First-principles data

formula & system & method & remark & result \\
\hline
B32 LiZn & - & r2SCAN+SOC & not checked against measurements & Fermi surface area summed over both spins 36.0 Å⁻²; mean Fermi velocity 11.3 ×10⁵ m/s; density of states at the Fermi level 0.293 states/(eV atom) \\
formation of trigonal bipyramidal [NbOCl(OH)2(H2O)] (singlet) from distorted octahedral [NbOCl(OH)2(H2O)2] (singlet) in water & reaction balanced with liquid water & r2SCAN-D4/SMD//B3LYP-D4 with no outer waters & not checked against measurements & standard Gibbs energy change at 25 °C 19.3 kJ/mol \\